Computed values

## AlN, vacancy-C pair (VN–CN), charge +1, spin 1/2, about Cs symmetry, nucleus: Al with 4 N at 1.89 Å, 3.13 Å from the atom with the most spin
HSE06 results
²⁷Al nuclear quadrupole coupling constant (NQCC): -0.90 MHz
electric field gradient asymmetry parameter: 0.01
N↑ − N↓ in the atom's Voronoi cell: 0.005 electrons
site-projected net spin of s character (PAW sphere): 0.001 electrons
p-orbital spin population in the atom's PAW sphere: -0.001 electrons

## clean Ru(0001) surface, reaction C2H5S* → C2H4 + SH* at a full inhibitor layer of ethanethiol (bound by EtSH → C2H5S* + ½ H2; 6.3 per nm²), 1.57 nm² surface unit cell
transition-state theory on rev-vdW-DF2//r2SCAN+rVV10 results
remark: r2SCAN+rVV10 missed its lab check on layers' densities and losses; a higher saddle may lie on the way; the path was followed in a higher electronic state; the saddle covers only part of the step; with estimated vibrations
Arrhenius activation energy in the forward direction at 250 °C: 1.49 eV
common logarithm of the forward-reaction rate coefficient in s⁻¹ at 250 °C: -1.3
log10 of the reverse rate constant in s⁻¹ at 250 °C: 9.0

## aqueous cleavage of the Si-O bond of SiF3-OPO(OH)2 (a cluster model of phosphosilicate glass) by F⁻, associative pathway, 3 additional explicit waters, etchant concentration 1 mol/L
ωB97M-V/SMD//B3LYP-D4 results
remark: this method missed its lab check
Gibbs energy of the fourth transition state relative to the separated reactants (Si-O breaks and 2 H transfers, 25 °C): -56.5 kJ/mol
relative Gibbs energy of the post-reaction complex (25 °C, separated reactants as zero): -83.3 kJ mol⁻¹

## α-AlF3(01-12) at its sixfold site, ligand transfer F* + BCl3 → Cl* + BFCl2, which hands Cl to a top Al atom (originally bonded to 6 F; already with 2 Cl in place of as many F), 1.92 nm² cell
rev-vdW-DF2//r2SCAN+rVV10 results
remark: r2SCAN+rVV10 missed its lab check on barriers; a higher saddle may lie on the way; the barrier may be largely the molecule's release from another site
activation energy E_a, referenced to the adsorbed state: 2.56 eV
energy of the TS referenced to the separated reactants: 1.72 eV
reverse barrier from the adsorbed products: 0.14 eV

## CaTiO₃ perovskite with 2 Y on Ti sites and 1 oxygen vacancy per 8 f.u., most favorable arrangement found, P1 symmetry, no external stress
PBEsol results
remark: not checked against measurements
minimum Γ-point optical phonon wavenumber (39-atom cell, without LO/TO splitting): 71 cm^-1
maximum zone-center optical frequency ω_max for the 39-atom cell excluding LO-TO splitting: 784 cm^-1

## gas-phase ion-pair formation e⁻ + Ta(NtBu)F → TaF⁻ + NtBu⁺ (rearranged) + e⁻
B2GP-PLYP-D3(BJ)//ωB97X-D3(BJ) results
remark: not checked against measurements
thermochemical reaction threshold ΔE(0 K): 11.69 eV

## gas-phase silylation reaction ZnCl₂ + SiH₂Cl₂ → Zn(SiHCl₂)Cl + HCl
transition-state theory with Eckart tunneling on ωB97M-V//ωB97X-D3(BJ) results
remark: not checked against measurements
log10 of the per-collision reaction probability at 100 °C in the high-pressure limit: -28.0
log10 of the per-collision reaction probability at 200 °C in the high-pressure limit: -22.9
log10 of the per-collision reaction probability at 300 °C in the high-pressure limit: -19.5
log10 of the per-collision reaction probability at 400 °C in the high-pressure limit: -17.1

## an O vacancy near the interface of orthorhombic Hf0.5Zr0.5O2(100) on amorphous SiO2, 0.6 Å into the amorphous SiO2 from interface 1, at a site bonded to 1 Hf + 1 Si, Fermi level at the VBM of orthorhombic Hf0.5Zr0.5O2, against O2 molecules
r²SCAN results
remark: one site in one model; not checked against measurements
E_f (q = +1): 3.21 eV
E_f (q = 0): 5.28 eV